Computed values

Crystal & Case & Functional & Remark & EA (adiabatic) [eV] \\
\hline
gaseous Al(OH)(Me-amd) & name: (N,N'-dimethylacetamidinato)(hydroxo)aluminium & ωB97M-V//ωB97X-D3(BJ) & not checked against measurements & 0.59 \\